Simulation summary

formula	case	method	remark	result
GaN	silicon-vacancy pair (Si_Ga–V_Ga), net spin 2 μB at charge 0 and 1 μB at charge -1	r2SCAN meta-GGA	the spin is unsure; such values missed their lab check	emission linewidth at 0 K for electron capture by the 0 charge state 0.31 eV; spectral width of the emission at T = 0 K (h⁺ capture, initial q = -1) 0.33 eV
monoclinic HfO2	nitrogen-nitrogen pair (N_O–N_O), on the O site with 4 Hf neighbours at a mean 2.20 Å and the O site with 4 Hf neighbours at a mean 2.20 Å, net spin 1 μB at charge -1 and 0 μB at charge -2, in a metastable form at charge -2	HSE06 hybrid DFT	one charge is never the lowest (negative U); the pair isn't bound at some charges; such values missed their lab check	emission linewidth at 0 K for electron capture by the -1 charge state 0.53 eV